{"formula": "anatase (titanium dioxide)", "case": "substitutional lanthanum on the titanium site, 1 in every 10 substituted", "xc": "vdW-DF2", "remark": "doubtful: it relaxed to a cell whose proportions differ from the given one's by over 8%", "net spin moment of the cell [μB]": 0.777, "largest spin moment on one atom [μB]": 0.143}
{"formula": "B3P2Sb", "sg": "P3m1, trigonal", "case": "neutral boron-on-phosphorus antisite (site 4 of 4), simulation box of 48 atoms", "xc": "HSE", "remark": "doubtful", "net spin moment of the cell [μB]": 0.500, "largest spin moment on one atom [μB]": 0.033}
{"formula": "ZrHf3S5Te3", "sg": "Pm, monoclinic", "case": "neutral tellurium vacancy (next to 1 Hf and 2 Zr), simulation box of 24 atoms", "xc": "r2SCAN+D3(BJ)", "remark": "doubtful: the moment doesn't fit the electron count, so bands are partly filled on this k-mesh", "net spin moment of the cell [μB]": 1.774, "largest spin moment on one atom [μB]": 0.304}
{"formula": "stannite copper zinc germanium selenide", "case": "substitutional manganese on the zinc site, 1 in every 4 substituted", "xc": "PBEsol+SOC", "net spin moment of the cell [μB]": 4.927, "largest spin moment on one atom [μB]": 4.132, "largest orbital moment on one atom, in size [μB]": 0.017}
{"formula": "Y2H2ClI3", "sg": "P3m1, trigonal", "case": "neutral native hydrogen interstitial, simulation box of 32 atoms", "xc": "DFT-LDA", "net spin moment of the cell [μB]": 0.997, "largest spin moment on one atom [μB]": 0.137}
{"formula": "MgCaAsO4F", "sg": "C2/c, monoclinic", "case": "substitutional phosphorus on the oxygen site (3-fold site), 6.25% P substitution", "xc": "r²SCAN", "net spin moment of the cell [μB]": 1, "largest spin moment on one atom [μB]": 0.405}
{"formula": "Al2BAs3", "sg": "Imm2, orthorhombic", "case": "substitutional selenium on the arsenic site (next to 2 Al and 2 B), 1 in every 27 substituted", "xc": "GGA-PBEsol", "remark": "doubtful: the moment doesn't fit the electron count, so bands are partly filled on this k-mesh", "net spin moment of the cell [μB]": 0.562, "largest spin moment on one atom [μB]": 0.148}
{"formula": "ilmenite-type calcium stannate", "case": "substitutional gallium on the tin site, 12.5% Ga substitution", "xc": "PBEsol+D3", "net spin moment of the cell [μB]": 0.999, "largest spin moment on one atom [μB]": 0.111}
{"formula": "magnesium hexafluorotitanate (MgTiF6)", "sg": "R-3, rhombohedral", "case": "substitutional gold on the magnesium site, 1 in every 4 substituted", "xc": "LDA+U", "net spin moment of the cell [μB]": 1, "largest spin moment on one atom [μB]": 0.636}
{"formula": "Cs5HBr4", "sg": "Fmmm", "case": "Se substituting for Br (site 2 of 2), 1 in 12", "xc": "r2SCAN+D3(BJ)", "remark": "doubtful: the run may have ended in a false, metastable or unconverged electronic or spin state", "net spin moment of the cell [μB]": 1, "largest spin moment on one atom [μB]": 0.654}
{"formula": "indium chromium aluminum oxide In2CrAlO6", "sg": "R3, rhombohedral", "case": "substitutional mercury on the aluminum site, 1 in every 4 substituted", "xc": "HSE", "net spin moment of the cell [μB]": 11, "largest spin moment on one atom [μB]": 2.620}
{"formula": "yttrium thallium indium bromide YTl2InBr6", "sg": "R3, rhombohedral", "case": "substitutional cadmium on the thallium site (site 2 of 2), 1 in every 6 substituted", "xc": "GGA-PBEsol", "net spin moment of the cell [μB]": 1, "largest spin moment on one atom [μB]": 0.430}
{"formula": "TiSi7C8", "sg": "P3m1, trigonal", "case": "substitutional nitrogen on the carbon site (site 4 of 8), 12.5% N substitution", "xc": "DFT-LDA", "remark": "doubtful", "net spin moment of the cell [μB]": 0.111, "largest spin moment on one atom [μB]": 0.068}
{"formula": "bismuth oxyselenide (Bi2O2Se)", "sg": "I4/mmm, tetragonal", "case": "substitutional rhenium on the bismuth site, 1 in every 18 substituted", "xc": "r²SCAN", "net spin moment of the cell [μB]": 2}
{"formula": "magnesium beryllium cadmium sulfide Mg2BeCdS4", "sg": "R3m, rhombohedral", "case": "substitutional indium on the cadmium site (site 1 of 2), 1 in every 6 substituted", "xc": "SOGGA", "remark": "doubtful: the moment doesn't fit the electron count, so bands are partly filled on this k-mesh", "net spin moment of the cell [μB]": 0.778, "largest spin moment on one atom [μB]": 0.201}
{"formula": "Cd4MgSeTe4", "sg": "Cm, monoclinic", "case": "neutral hydrogen in an interstitial position, simulation box of 30 atoms", "xc": "AK13", "net spin moment of the cell [μB]": 1, "largest spin moment on one atom [μB]": 0.276}
{"formula": "Sn2Ge3SiN8", "sg": "R3m, rhombohedral", "case": "neutral tin vacancy (4-fold site), simulation box of 28 atoms", "xc": "r²SCAN", "net spin moment of the cell [μB]": 4, "largest spin moment on one atom [μB]": 0.688}
{"formula": "indium gallium phosphide InGa6P7", "sg": "R3, rhombohedral", "case": "neutral gallium vacancy (site 2 of 2), simulation box of 28 atoms", "xc": "DFT-LDA", "remark": "doubtful: the moment doesn't fit the electron count, so bands are partly filled on this k-mesh", "net spin moment of the cell [μB]": 1.205, "largest spin moment on one atom [μB]": 0.395}
{"formula": "potassium chromium oxide KCr3O8", "sg": "P-1, triclinic", "case": "neutral oxygen vacancy (site 1 of 3), simulation box of 36 atoms", "xc": "GGA-PBEsol", "remark": "doubtful: it relaxed to a cell whose proportions differ from the given one's by over 8%", "net spin moment of the cell [μB]": 11, "largest spin moment on one atom [μB]": 2.162}
{"formula": "TiMo2Se2Te4", "sg": "P3m1", "case": "Sb substituting for Te (site 2 of 4), 1 in 16", "xc": "SCAN+rVV10", "remark": "doubtful: the moment doesn't fit the electron count, so bands are partly filled on this k-mesh", "net spin moment of the cell [μB]": 1.125, "largest spin moment on one atom [μB]": 0.161}
{"formula": "cesium potassium sulfide Cs3KS2", "sg": "P-4m2, tetragonal", "case": "neutral potassium vacancy, simulation box of 24 atoms", "xc": "DFT-LDA", "net spin moment of the cell [μB]": 0.915, "largest spin moment on one atom [μB]": 0.084}
{"formula": "potassium cyanide (KCN)", "sg": "Pmmn, orthorhombic", "case": "substitutional sulfur on the nitrogen site, 1 in every 8 substituted", "xc": "v2-sregTM", "net spin moment of the cell [μB]": 1.005, "largest spin moment on one atom [μB]": 0.339}
{"formula": "magnesium cadmium zinc oxide MgCd3Zn2O6", "sg": "Pm, monoclinic", "case": "substitutional copper on the zinc site (site 1 of 2), 1 in every 4 substituted", "xc": "OFR2", "net spin moment of the cell [μB]": 1.031, "largest spin moment on one atom [μB]": 0.589}
{"formula": "LiTaRuSi", "sg": "F-43m", "case": "neutral Si-on-Ru antisite, 32-atom cell", "xc": "TPSS", "remark": "doubtful", "net spin moment of the cell [μB]": 0.213, "largest spin moment on one atom [μB]": 0.022}
{"formula": "In2Ga2P3As", "sg": "Pm", "case": "Ge substituting for In (site 1 of 4), 1 in 8", "xc": "r2SCAN+rVV10", "remark": "doubtful", "net spin moment of the cell [μB]": 0.185, "largest spin moment on one atom [μB]": 0.031}
{"formula": "PrC3O6H3", "sg": "R3m, rhombohedral", "case": "substitutional phosphorus on the oxygen site (3-fold site), 1 in every 12 substituted", "xc": "r²SCAN", "net spin moment of the cell [μB]": 5, "largest spin moment on one atom [μB]": 1.877}
{"formula": "calcium nickel oxide Ca4NiO6", "sg": "R-3c, rhombohedral", "case": "substitutional scandium on the calcium site (8-fold site), 12.5% Sc substitution", "xc": "HLE17", "net spin moment of the cell [μB]": 0.999, "largest spin moment on one atom [μB]": 0.798}
{"formula": "H4MnPO5F", "sg": "P-1, triclinic", "case": "neutral oxygen vacancy (site 5 of 5), simulation box of 24 atoms", "xc": "TASK", "net spin moment of the cell [μB]": 10, "largest spin moment on one atom [μB]": 4.676}
{"formula": "magnesium peroxide (MgO2)", "sg": "Pa-3, cubic", "case": "substitutional boron on the oxygen site, 6.25% B substitution", "xc": "LAK", "net spin moment of the cell [μB]": 1, "largest spin moment on one atom [μB]": 0.120}
{"formula": "intermetallic MgMnPd6", "sg": "I4mm, tetragonal", "case": "neutral magnesium vacancy, simulation box of 32 atoms", "xc": "r²SCAN", "remark": "doubtful", "net spin moment of the cell [μB]": 22.49}
{"formula": "magnesium orthosilicate (Mg2SiO4)", "sg": "P-3m1, trigonal", "case": "substitutional palladium on the magnesium site (site 1 of 2), 1 in every 8 substituted", "xc": "LAK", "net spin moment of the cell [μB]": 2, "largest spin moment on one atom [μB]": 1.526}
{"formula": "Ag2BaSiSTe3", "sg": "P1, triclinic", "case": "substitutional bismuth on the tellurium site (site 3 of 3), 5.56% Bi substitution", "xc": "r²SCAN", "net spin moment of the cell [μB]": 1, "largest spin moment on one atom [μB]": 0.219}